Simulation summary

With DFT (r2SCAN), we obtain for an As-on-Ga antisite defect adjacent to S replacing As in zincblende gallium(III) arsenide (defect charge of +1) (remark: such values missed their lab check, which had only other elements; one k-point can split like atoms by about 0.3 eV) a mean initial-state Ga 2p binding energy shift of 3 atoms at 3.0 Å from the defect centre, relative to the pristine crystal of 0.42 eV and a mean initial-state Ga 2p binding energy shift of 5 atoms at 4.3 Å from the defect centre, relative to the pristine crystal of 0.32 eV. Calculations on B on Ga's site next to interstitial Be in wurtzite GaN [P63mc] (charge 0) with DFT (r2SCAN) (remark: such values missed their lab check, which had only other elements) yield a mean initial-state Ga 2p binding energy shift of 2 atoms at 2.8 Å from the defect centre, relative to the pristine crystal of 0.20 eV, a Ga 2p binding energy shift relative to defect-free bulk in the initial-state approximation (single atom 3.0 Å from the defect centre) of -0.51 eV, a mean initial-state Ga 2p binding energy shift of 2 atoms at 3.1 Å from the defect centre, relative to the pristine crystal of 0.36 eV, a mean Ga 2p BE shift vs. defect-free bulk in the initial-state approximation (2 atoms 3.3 Å from the defect centre, lower-valued of 2 groups at this distance) of -0.05 eV and a Ga 2p BE(defective) − BE(pristine), initial state only, 2-atom mean for the higher-valued of 2 kinds of site at 3.3 Å from the defect centre of 0.17 eV.